Calculated properties

With PET-OMAD-S (machine-learned potential), we obtain for Y2CuAu [Fm-3m] a polycrystalline longitudinal sound velocity of 3.839 km s⁻¹, a polycrystalline transverse sound velocity of 1.946 km s⁻¹ and a Debye temperature from elastic constants of 234.2 K.